Simulation summary

Formula, Symmetry, Method, Result
A15 Nb3Sb, -, r2SCAN meta-GGA, "electrons per atom (filled shells, Nb 4d) 4.4; band centre from the Fermi level (filled shells, Nb 4d) -1.88 eV; electrons per atom (filled shells, Sb 5s) 1.3; band centre from the Fermi level (filled shells, Sb 5s) -10.59 eV; electrons per atom (filled shells, Sb 5p) 3.3; band centre from the Fermi level (filled shells, Sb 5p) -4.19 eV"
hexagonal Ba3Ru(CN)3, P6_3/m, r2SCAN meta-GGA, plasma frequency 1.48 eV; rms Fermi velocity 2.99 ×10⁵ m/s; resistivity times mean free path 67.7 ×10⁻¹⁶ Ω m²; lowest plasma frequency 0.67 eV; highest plasma frequency 2.38 eV; resistivity times mean free path along best axis 25.6 ×10⁻¹⁶ Ω m²
orthorhombic Hf2ZrN, Cmmm, r2SCAN meta-GGA, quadrupole coupling size (Zr) 18.8 MHz; highest NQR line (Zr) 5.63 MHz; field gradient Vzz (N) 2.15 ×10²¹ V/m²; field gradient's asymmetry (N) 0.23; quadrupole coupling size (N) 1.06 MHz; highest NQR line (N) 0.858 MHz
B-type Ho2O3, -, r2SCAN meta-GGA, mean Bader charge (Ho) 2.15 e; mean Bader charge (O) -1.44 e